Simulation summary

H(ads) on Mo(110) with an existing (CH₃)₃CN coverage of 1.7 nm⁻², A = 1.75 nm² by RPBE//rev-vdW-DF2 (remark: the same calculation in rev-vdW-DF2 missed its lab check on clean surfaces) -> formation energy w.r.t. H₂ gas -0.63 eV